Calculated properties

According to DFT-r2SCAN, hexagonal Si (No. 194) has a N(E) within ~0.2 eV of E$_F$ of 0.380 states/eV per atom.
According to DFT-PBE, TiSi (Cmmm) (-1% uniaxial strain along [100]) has a N(E) within ~0.2 eV of E$_F$ of 0.579 states/eV per atom, a strain energy per atom of 0.514 meV/atom and a uniaxial stress (tension positive) of -1.123 GPa.
According to DFT-PBEsol, hexagonal TiN (No. 194) has a N(E) within ~0.2 eV of E$_F$ of 0.573 states/eV per atom.
According to MS2, tetragonal InBi (No. 129) has a N(E) within ~0.2 eV of E$_F$ of 0.253 states/eV per atom.
At the DFT-PBEsol level, cubic La$_2$FeTiS$_6$ (No. 225) (under 3 GPa pressure) (remark: doubtful) shows a N(E) within ~0.2 eV of E$_F$ of 0.227 states/eV per atom.
At the WC level, tetragonal NaSr$_2$SiCl (No. 99) shows a N(E) within ~0.2 eV of E$_F$ of 0.282 states/eV per atom.
At the optB88-vdW level, trigonal MoS$_2$ (No. 164) (constrained to the MoSe$_2$ lattice) shows a N(E) within ~0.2 eV of E$_F$ of 0.437 states/eV per atom.
According to DFT-r2SCAN, tetragonal TaMoCo$_6$ (No. 123) (under 10 GPa pressure) has a N(E) within ~0.2 eV of E$_F$ of 0.794 states/eV per atom.
At the rev-vdW-DF2 level, hexagonal MoNbTe$_4$ (No. 187) shows a N(E) within ~0.2 eV of E$_F$ of 0.582 states/eV per atom.
At the revPBE level, Heusler FeCo$_2$Ge (No. 225) (remark: doubtful) shows a N(E) within ~0.2 eV of E$_F$ of 0.550 states/eV per atom and a spin polarization ratio near the Fermi energy of -32.37 %.
According to DFT (LDA), monoclinic NiCu$_5$ (No. 12) ((001) plane strained biaxially by -0.75%) has a N(E) within ~0.2 eV of E$_F$ of 0.398 states/eV per atom, a strain energy per atom of 1.418 meV/atom and an average in-plane stress (σ$_{xx}$ + σ$_{yy}$)/2 (tensile > 0) of -2.858 GPa.
At the DFT-r2SCAN level, orthorhombic TaNiSi$_2$ (No. 31) shows a N(E) within ~0.2 eV of E$_F$ of 0.401 states/eV per atom.